DFT results

## single Mo atom adsorbed on the Ru(0001) surface at a biaxial tensile strain of 1.5%
r2SCAN+rVV10 results
d_min(adatom–Ru) at the saddle point of the lowest-energy hopping path: 2.25 Å
adatom z coordinate at the saddle point of the easiest hop, with the clean surface's topmost atom at z = 0: 1.66 Å
Bader partial charge at the lowest-barrier hop's transition state: 0.49 e
abs(μ_spin) on the adatom (Hirshfeld, easiest-hop saddle): 0.00 μB